RbCdVCl6 (C2) by r²SCAN+U+rVV10 => calculated E_g^dir 1.62 eV